Crystal & Symmetry & System & measured & Method & Remark & E_vac − E_CBM [eV] \\
\hline
trigonal MgO2Zn (11-20) surface & P3m1 & 9.8 Å film & - & HSE06@PBE & - & 3.30 \\
monoclinic HfPtS4 & P2/m & nanosheet, 2 layers & - & optB88-vdW & doubtful: the cells may differ in a second way, such as a distortion that only some of them made, so their differences needn't come from the stated change & 5.49 \\
trigonal AlGaN2 (11-20) surface & P3m1 & 6.3 Å film & - & DFT (LDA) & - & 3.99 \\
monoclinic GeSiSn (1 0 0) surface & C2/m & 12.4 Å film, hydrogen-capped & - & HSEsol & - & 3.75 \\
wurtzite cadmium telluride (11-20) surface & - & 11.6 Å film & CdTe (zinc blende, F-43m): electron affinity 4.28 eV (300 K) & HSE06@PBE & - & 3.77 \\
baddeleyite-type hafnia (0 0 1) surface & - & 7.9 Å film & HfO2 (phase not stated): electron affinity 2.7 eV & DFT (LDA) & - & 3.44 \\
tetragonal O4SiSn (1 1 0) surface & I4_1/amd & 9.3 Å film & - & DFT (PBEsol) & - & 6.22 \\
wurtzite aluminium phosphide (10-10) surface & - & 16.7 Å film & - & BLYP & - & 3.50 \\
orthorhombic Ga3In2P5 (1 0 0) surface & Imm2 & 8.0 Å film & - & DFT (PBE) & - & 3.90 \\
W2Se3Te & Pmn21 & sheet, 2 layers & - & DFT (LDA) & doubtful & 3.66 \\
alpha-MgH2 & P42/mnm & (100) surface, 11.2 Å film & - & hybrid DFT (HSE06) & - & 2.44 \\
rhombohedral NaSbTe2 (11-20) surface & R-3m & 6.5 Å film & - & DFT (PBEsol) & - & 4.19 \\
orthorhombic S3SnSr (0 1 0) surface & Pnma & 7.7 Å film & - & DFT (LDA) & - & 4.76 \\
orthorhombic CsO2Rb (1 0 0) surface & Imm2 & 4.2 Å film & - & HSE06@PBE & - & 0.82 \\
NbVO5 & Pmn21 & (100) surface, 9.3 Å film & - & LAK & - & 4.99 \\
monoclinic zinc metastannate (1 0 0) surface & C2/m & 19.0 Å film & - & PBE+D3(BJ) & - & 5.53 \\
α-gallium(III) oxide (0001) surface & R-3c & 4.5 Å film & Ga2O3 (C2/m): electron affinity 4 eV & DFT (PBEsol) & - & 3.73 \\
rhombohedral gallium(II) sulfide & R-3m & nanosheet, 3 layers & - & DFT (LDA) & - & 4.19 \\
trigonal AlAsGa2P2 (11-20) surface & P3m1 & 3.9 Å film & - & DFT (r2SCAN) & - & 3.68 \\
SnSi2O6 & C2/c & (001) surface, 5.1 Å film & - & DFT (PBE) & - & 5.03 \\
chalcostibite copper antimony disulfide (1 0 0) surface & - & 12.0 Å film & CuSbS2 (Pnma): electron affinity 3.43 eV (XPS) & DFT (r2SCAN) & - & 4.79 \\
hexagonal lanthanum(III) chloride (0001) surface & P6_3/m & 8.8 Å film & - & hybrid DFT (HSE06) & - & 2.29 \\
arsenic & - & nanosheet & - & hybrid DFT (HSE06) & - & 3.53 \\
Cl2Hf4P2SSe3 & - & nanosheet & - & DFT (PBEsol) & doubtful & 5.10 \\
arsenic(III) sulfide & - & nanosheet & - & revTPSS & - & 3.67 \\
monoclinic BaS2Sn (0 1 0) surface & P2_1/c & 12.5 Å film & - & DFT (r2SCAN) & - & 1.72 \\
trigonal BaMg2P2 (11-20) surface & P-3m1 & 6.6 Å film & - & PBE+D4 & - & 3.12 \\
orthorhombic FH3O & Pnma & nanosheet, 2 layers & - & HSE06@PBE & - & 1.55 \\
BaAgAs & P63/mmc & (11-20) surface, 9.1 Å film & - & WC & - & 2.58 \\
rhombohedral SiSn (11-20) surface & R-3m & 4.2 Å film, hydrogen-capped & - & PW91 & - & 3.19 \\
CdI2-type hafnium disulphide & - & nanosheet, 4 layers & - & DFT (LDA) & - & 5.64 \\
rhombohedral bismuth phosphide (11-20) surface & R3m & 6.1 Å film & - & SCAN & - & 4.37 \\